gaseous Sb(NH2), name: amidoantimony; B2GP-PLYP-D3(BJ)//ωB97X-D3(BJ) (remark: not checked against measurements; a ground state's spin is unsure); vertical ionization energy 7.48 eV; adiabatic ionization energy 7.27 eV; vertical electron affinity 0.81 eV; adiabatic electron affinity 0.89 eV
gaseous Ru(acac)(CO)2, name: (acetylacetonato)dicarbonylruthenium; B2GP-PLYP-D3(BJ)//ωB97X-D3(BJ) (remark: not checked against measurements); vertical ionization energy 8.36 eV; adiabatic ionization energy 7.71 eV; vertical electron affinity 2.19 eV; adiabatic electron affinity 2.39 eV; anion vertical detachment energy 2.50 eV
gaseous Ta(CF3)F4, name: tetrafluoro(trifluoromethyl)tantalum; B2GP-PLYP-D3(BJ)//ωB97X-D3(BJ) (remark: not checked against measurements); vertical ionization energy 12.06 eV; adiabatic ionization energy 9.74 eV; vertical electron affinity 0.69 eV; adiabatic electron affinity 1.78 eV; anion vertical detachment energy 3.06 eV
gaseous Ir(CO)3, name: tricarbonyliridium; PBE0-D3(BJ)//ωB97X-D3(BJ) (remark: not checked against measurements); vertical ionization energy 8.08 eV; adiabatic ionization energy 7.77 eV; vertical electron affinity 1.90 eV; adiabatic electron affinity 2.59 eV; anion vertical detachment energy 3.34 eV
gaseous SnH2F, name: fluorodihydridotin; ωB97M-V//ωB97X-D3(BJ) (remark: not checked against measurements); vertical ionization energy 9.03 eV; adiabatic ionization energy 8.04 eV; vertical electron affinity 1.75 eV; adiabatic electron affinity 2.35 eV; anion vertical detachment energy 2.78 eV
gaseous RhCl(NH2), name: amidochlororhodium; ωB97M-V//ωB97X-D3(BJ) (remark: not checked against measurements; a ground state's spin is unsure); vertical ionization energy 9.02 eV; adiabatic ionization energy 8.80 eV; vertical electron affinity 1.79 eV; adiabatic electron affinity 2.41 eV
gaseous WCp2H, name: bis(cyclopentadienyl)hydridotungsten; PBE0-D3(BJ)//ωB97X-D3(BJ) (remark: not checked against measurements); vertical ionization energy 6.01 eV; adiabatic ionization energy 5.89 eV; vertical electron affinity 0.36 eV; adiabatic electron affinity 0.54 eV; anion vertical detachment energy 0.60 eV
gaseous BiH, name: bismuth monohydride; CCSD(T)//ωB97X-D3(BJ) (remark: not checked against measurements); vertical ionization energy 8.04 eV; vertical electron affinity 1.18 eV; adiabatic electron affinity 1.21 eV; anion vertical detachment energy 1.19 eV
gaseous AlBr3(PMe3), name: tribromo(trimethylphosphine)aluminium; B2GP-PLYP-D3(BJ)//ωB97X-D3(BJ) (remark: not checked against measurements); vertical ionization energy 9.53 eV; adiabatic ionization energy 9.01 eV; adiabatic electron affinity 0.12 eV; anion vertical detachment energy 1.62 eV
gaseous WF3(OH), name: trifluoro(hydroxo)tungsten; CCSD(T)//ωB97X-D3(BJ) (remark: not checked against measurements); vertical ionization energy 9.16 eV; adiabatic ionization energy 8.40 eV; vertical electron affinity 0.83 eV; adiabatic electron affinity 1.59 eV; anion vertical detachment energy 2.12 eV
gaseous CH3CF2, name: 1,1-difluoroethyl radical; ωB97M-V//ωB97X-D3(BJ) (remark: not checked against measurements); vertical ionization energy 9.06 eV; anion vertical detachment energy 1.71 eV
gaseous InS, name: indium monosulfide; B2GP-PLYP-D3(BJ)//ωB97X-D3(BJ) (remark: not checked against measurements); vertical ionization energy 8.74 eV; adiabatic ionization energy 8.23 eV; vertical electron affinity 2.62 eV; adiabatic electron affinity 2.64 eV; anion vertical detachment energy 2.64 eV
gaseous AlCl(NMe3), name: chloro(trimethylamine)aluminium; B2GP-PLYP-D3(BJ)//ωB97X-D3(BJ) (remark: not checked against measurements); vertical ionization energy 7.26 eV; adiabatic ionization energy 6.76 eV
gaseous Mo(CO)2(N2), name: dicarbonyl(dinitrogen)molybdenum; B2GP-PLYP-D3(BJ)//ωB97X-D3(BJ); vertical ionization energy 7.96 eV
gaseous SnBr, name: tin monobromide; PBE0-D3(BJ)//ωB97X-D3(BJ) (remark: not checked against measurements); vertical ionization energy 7.17 eV; adiabatic ionization energy 7.12 eV; vertical electron affinity 1.29 eV; adiabatic electron affinity 1.44 eV; anion vertical detachment energy 1.52 eV
gaseous InHCl, name: chlorohydridoindium; B2GP-PLYP-D3(BJ)//ωB97X-D3(BJ) (remark: not checked against measurements); vertical ionization energy 8.44 eV; adiabatic ionization energy 7.38 eV; vertical electron affinity 1.69 eV; adiabatic electron affinity 2.17 eV; anion vertical detachment energy 2.46 eV